Task: estimate the optB88-vdW result for intermetallic NiPtAl2 (No. 123) (keeping the RuPtAl2 lattice).
Answer: computed E_g 0.00 eV

Task: estimate the DFT-LDA result for the lanthanum gold oxide LaAuO (No. 129).
Answer: effective mass of electrons 0.30 m_0

Q: What does DFT (r2SCAN) give for MgZn2WN4 (I-42m)?
A: The effective mass of electrons is 0.65 m_0.

Task: estimate the DFT (r2SCAN) result for ZrNbCN (No. 11).
Answer: cell volume per atom 11.8 Å^3/atom